DFT results

Calculations on TiIr2RhAl4 (space group R-3m) with PET-OMat-S (machine-learned potential) (remark: not the ground state) yield a lowest optical phonon at the zone centre (negative if imaginary) of 82.31 cm⁻¹.
With GGA-PBEsol, we obtain for a neutral Hf vacancy (11-fold site) in hexagonal GeHf₂ (space group P6̄2m, hexagonal) (supercell of 27 atoms, under germanium-rich conditions) a formation energy of 2.72 eV.
With HSE, we obtain for neutral antisite Se on the Pb sublattice in orthorhombic PbSe₂ (space group Pnnm, orthorhombic) (24 atoms/cell) a theoretical widest gap near the Fermi level of 0.250 eV and a theoretical gap between filled and empty levels of 0.250 eV.
With GGA-PBEsol, we obtain for the (112̄0) rhombohedral AgAl₄Co₂ surface (space group R3m, rhombohedral) (slab thickness = 7.0 Å) a work function of 4.26 eV.
With rVV10, we obtain for AsP (space group P2/m) a volume of 21.7 Å³ per atom.
With r²SCAN, we obtain for the (110) cubic FeTa surface (space group Pm3̄m, cubic) (slab thickness = 4.3 Å) a density of states within about 0.2 eV of the Fermi level of 0.911 states/eV per atom, a spin polarisation near the Fermi level of -22.36 % and a largest spin moment on one atom of 1.225 μB.
Calculations on a 2D form of monoclinic Hf₂S₅TaTe (space group Cm, monoclinic) (N = 2 layers) with MS-PBEl yield a density of states within about 0.2 eV of the Fermi level of 0.337 states/eV per atom.
With r²SCAN, we obtain for the (100) surface of ZrSi2 (space group Cmcm) (7.3 Å film) a surface energy of 2.01 J/m².
With r²SCAN, we obtain for the (001) monoclinic CoNi surface (space group C2/m, monoclinic) (slab thickness = 11.3 Å) a work function of 4.82 eV.
Calculations on the (110) cubic Al₂NiPt surface (space group Fm3̄m, cubic) (slab thickness = 4.2 Å) with HSE (remark: doubtful: it includes the strain energy of another functional's geometry) yield a surface energy of 1.52 J/m².
Calculations on a neutral He interstitial in Ta3Bi2S6 (space group P63/mcm) (44-atom cell, from the pure elements) with MACE-MPA-0 (machine-learned potential) yield a formation energy of 0.04 eV.
With HSE, we obtain for the (112̄0) WC-type SeZr surface (slab thickness = 15.9 Å) a theoretical band gap of 0.27 eV.
With optB88-vdW, we obtain for the (111) cubic Hf₆NZr₂ surface (space group Fm3̄m, cubic) (slab thickness = 5.1 Å) a theoretical band gap of 0.00 eV.
Calculations on Mg substituting for Sc (11-fold site) in Sc5Ga2Si (space group Fmmm) (1 in 20) with GGA-PBEsol yield a substitution energy of 0.64 eV.
With WC, we obtain for Mn3Fe4 (space group Fmm2) (remark: doubtful: it includes the strain energy of another functional's geometry) a formation energy of 0.06 eV per atom.
Calculations on monoclinic Se₅Y₆Zn (space group C2/m, monoclinic) with BEEF-vdW yield a density of states within about 0.4 eV of the Fermi level of 0.393 states/eV per atom.
With vdW-DF2, we obtain for orthorhombic AlIrNiY₂ (space group Imm2, orthorhombic) a density of states within about 0.2 eV of the Fermi level of 0.795 states/eV per atom.
Calculations on tetragonal Ni₂PSiY (space group I4mm, tetragonal) with GGA-PBEsol yield a density of states within about 0.2 eV of the Fermi level of 0.418 states/eV per atom.
With MACE-MPA-0 (machine-learned potential), we obtain for monoclinic AlB₂NSb₂ (space group Cm, monoclinic) a volume of 16.4 Å³ per atom.
With r²SCAN, we obtain for monoclinic AgMoZr₆ (space group C2/m, monoclinic) a lattice constant a of 6.668 Å, a lattice constant b of 6.667 Å, a lattice constant c of 8.313 Å, a density of 7.368 g/cm³, a mean distance to the nearest neighbour of 2.958 Å and a β of the conventional cell of 113.6 °.
Calculations on triclinic S₂Se (space group P1, triclinic) with HSE06+D3(BJ) yield a theoretical widest gap near the Fermi level of 2.235 eV and a theoretical gap between filled and empty levels of 2.235 eV.
With HSEsol, we obtain for cubic As₃BiGa₄ (space group P4̄3m, cubic) a theoretical gap between filled and empty levels of 0.166 eV.
With GGA-PBEsol, we obtain for the (100) surface of Ti2CoIn (space group C2/m) (12.3 Å film) a work function of 3.02 eV.
With r²SCAN, we obtain for the (111) surface of PtCu3 (space group Pm-3m) (4.2 Å film) a theoretical band gap of 0.00 eV. Experiment gives bulk PtCu3 (ordered L1_2, Pm-3m) a band gap of 0 eV (metallic, no gap).
With LDA, we obtain for In substituting for Sn in SnH2F2 (space group P21) (1 in 6) (remark: doubtful: differences from other cells or methods may come from unequal k-meshes, smearings or other settings) a largest spin moment on one atom of 0.741 μB.
With r2SCAN+D3(BJ), we obtain for a 2D form of rhombohedral HNbPo₂ (space group R3m, rhombohedral) (N = 3 layers) an electron affinity of 3.58 eV.
With r2SCAN+SOC, we obtain for tetragonal Al₂AuLaPt (space group P4/nmm, tetragonal) a density of states within about 0.2 eV of the Fermi level of 0.572 states/eV per atom.
With GGA-PBEsol, we obtain for the (10-10) surface of EuCdSn (space group P63mc) (8.5 Å film) (remark: doubtful) a density of states within about 0.2 eV of the Fermi level of 1.677 states/eV per atom.
With r²SCAN, we obtain for monoclinic Co₂Ir₄MoTa (space group Pm, monoclinic) a density of 17.62 g/cm³, a mean distance to the nearest neighbour of 2.610 Å, a mean distance from Ta to its 12 nearest neighbours of 2.702 Å and a mean distance from Mo to its 12 nearest neighbours of 2.690 Å.
Calculations on the (110) tetragonal Cu₄Pd₅W surface (space group P4/mmm, tetragonal) (slab thickness = 5.9 Å) with GGA-PBEsol yield a surface energy of 2.08 J/m².
With r²SCAN, we obtain for the (010) monoclinic CoLa₂MnO₆ surface (space group P2₁/c, monoclinic) (slab thickness = 8.1 Å) a surface energy of 1.35 J/m².
Calculations on a neutral Pt vacancy (site 2 of 2) in trigonal Pt₂S₈SnTi (space group P3m1, trigonal) (vs. pure elements, 36 atoms/cell) with MACE-MPA-0 (machine-learned potential) (remark: doubtful: it includes the strain energy of another functional's geometry) yield a formation energy of 3.72 eV.